DFT results

| formula | system | method | remark | log10 of the rate of passage through the TS in s⁻¹ per free site from the gas-phase reactant at 1 Torr and 25 °C | log10 of the rate of passage through the TS in s⁻¹ per free site from the gas-phase reactant at 1 Torr and 250 °C | log10 of the rate of passage through the TS in s⁻¹ per free site from the gas-phase reactant at 1 Torr and 600 °C | common logarithm of the rate coefficient in s⁻¹ for crossing the barrier from the adsorbed state at 25 °C | common logarithm of the rate coefficient in s⁻¹ for crossing the barrier from the adsorbed state at 250 °C |
|---|---|---|---|---|---|---|---|---|
| Si(111) with a monolayer of H (one on each outermost Si atom) | etch step (*Si)SiHF2 + H2O(g) → *SiH + SiHF2(OH)(g) (H2O breaking the last Si-Si back bond), 1.15 nm² supercell | transition-state theory on HSE06-D3(BJ)//r2SCAN+rVV10 with a ωB97M-V cluster correction | r2SCAN+rVV10 missed its lab check on barriers | -17.1 | -8.8 | -4.3 | -10.9 | -1.7 |